SiFI3* → SiI3* + F* on the Si-terminated tetragonal MoSi2(112) surface by r2SCAN+rVV10//rev-vdW-DF2 (remark: the same calculation in rev-vdW-DF2 missed its lab check; the path may rise further; a lower path, on which other bonds change too, may exist; the barrier may be far too high, as the path may not begin at the reactant's lowest pose; only an estimate, as no saddle converged) -> E_a,app (from the gas-phase reactant) 0.15 eV
reaction Mo(CH2CHCH2)Cp(CO)2* → Mo(CH2CHCH)Cp(CO)2* + H* on Mo(110) precovered with 1.7 CH2CHCH2 per nm², 1.75 nm² of surface per periodic cell by r2SCAN+rVV10//rev-vdW-DF2 (remark: the same calculation in rev-vdW-DF2 missed its lab check on clean surfaces' barriers) -> E_a,app (from the gas-phase reactant) -4.81 eV, transition-state energy relative to that on the clean surface, both referenced to the gas phase 0.03 eV
reaction Cu(dmap)2* → Cu(CH3N(CH3)CH2CH(CH2)O)(dmap)* + H* on Al-terminated θ-CuAl2(001) precovered with 21.9 Cu per nm², 1.83 nm² cell, dmap: 1-dimethylamino-2-propoxide by RPBE//rev-vdW-DF2 (remark: the layer has a lower arrangement that the search missed; the barrier may be far too high, as the path may not begin at the reactant's lowest pose; the surface itself rearranges; the layer rearranges into a lower form than its reference; the layer is metastable) -> E_a,app (from the gas-phase reactant) 0.08 eV
elementary step SiCl(CH3)3* + * → SiCl(CH3)2* + CH3* on Ru(0001) by RPBE//rev-vdW-DF2 (remark: only an estimate, as no saddle converged; further bonds break past the saddle) -> E_a,app (from the gas-phase reactant) 1.76 eV
decomposition of adsorbed SiH3OC(CH3)(CHC(CH3)(O)) to adsorbed SiH2OC(CH3)(CHC(CH3)(O)) and an adsorbed hydrogen atom on the silicon-terminated (011) surface of PtSi (indexed with b < a < c) by r2SCAN+rVV10//rev-vdW-DF2 (remark: the same calculation in rev-vdW-DF2 missed its lab check) -> E_a,app (from the gas-phase reactant) -2.63 eV
the reaction SiCl3F* → SiCl3* + F* on Si-terminated TaSi2(10-12) by RPBE//rev-vdW-DF2 (remark: the saddle is mainly another motion than the bond's breaking) -> E_a,app (from the gas-phase reactant) 1.10 eV
reaction Ni(iPr-amd)2* → Ni(CH3CH(CH3)NC(CH3)NC(CH3)CH3)(iPr-amd)* + H* on Al/Ni-terminated NiAl(110) precovered with 21.9 Ni per nm², 1.64 nm² cell, iPr-amd: N,N'-diisopropylacetamidinate by r2SCAN+rVV10//rev-vdW-DF2 (remark: the same calculation in rev-vdW-DF2 missed its lab check on clean surfaces' barriers; the barrier may be far too high, as the path may not begin at the reactant's lowest pose; the surface itself rearranges; may include the slab's own magnetism) -> E_a,app (from the gas-phase reactant) -2.95 eV
dissociation of adsorbed SiH3Br into adsorbed SiH3 and Br on the Si-terminated (111) surface of C54-phase TiSi2 with 17.6 preadsorbed Si atoms per nm², 1.36 nm² of surface per periodic cell by rev-vdW-DF2 (remark: this method missed its lab check on clean surfaces' barriers; the layer has a lower arrangement that the search missed; the surface itself rearranges; counts from the reactant's rearranged layer; the search may have missed a lower arrangement of the layer) -> E_a,app (from the gas-phase reactant) -0.14 eV
splitting of surface-bound SiH3OC(CH3)(CHC(CH3)(O)) into surface-bound acac and SiH3 fragments on the RuSi(110) slab (structure type CsCl) terminated by Ru and Si, acac: acetylacetonate by rev-vdW-DF2 (remark: this method missed its lab check; it probably has a faster way to split) -> E_a,app (from the gas-phase reactant) -1.35 eV
the reaction Ir(acac)3* → Ir(CH3C(O)CC(CH3)O)(acac)2* + H* on Ir(111) precovered with 5.0 O per nm², 1.61 nm² cell, acac: acetylacetonate by optB88-vdW//rev-vdW-DF2 (remark: the same calculation in rev-vdW-DF2 missed its lab check on clean surfaces' barriers; any barrier to entering the layer is left out) -> E_a,app (from the gas-phase reactant) -0.94 eV
decomposition of surface-bound Si2H6 to surface-bound SiH3SiH2 and H on Rh(111) with 4.0 coadsorbed Cl atoms per nm², 1.01 nm² of surface per periodic cell by RPBE//rev-vdW-DF2 (remark: any barrier to entering the layer is left out; the saddle is mainly another motion than the bond's breaking) -> E_a,app (from the gas-phase reactant) 0.36 eV
WO2* → WO* + O* on the Si-terminated tetragonal WSi2(112) surface by optB88-vdW//rev-vdW-DF2 (remark: the same calculation in rev-vdW-DF2 missed its lab check) -> E_a,app (from the gas-phase reactant) -4.42 eV
the reaction SiFI3* → SiI3* + F* on Si-terminated NbSi2(10-12) by RPBE//rev-vdW-DF2 (remark: the path may rise further; only an estimate, as no saddle converged) -> E_a,app (from the gas-phase reactant) 0.76 eV